With MACE-MPA-0 (machine-learned potential), we obtain for TaV<sub>2</sub>Pt in Ama2, No. 40 a formation energy of -0.43 eV atom⁻¹.